| formula | system | functional | remark | Ti 2p3/2 binding energy shift relative to the substrate peak [eV] |
|---|---|---|---|---|
| clean TiN(100) surface | surface Ti atom (bonded to 5 N, and to Cl of the adsorbate; 0.1 Å below the adsorbate-free surface's top heavy atom; one of 3 alike) beside intact adsorbed AlCl3, θ = 0.86 nm⁻² | PBEsol ΔSCF on r²SCAN+rVV10 geometries | its lab check passed, but had no case like this | 0.04 |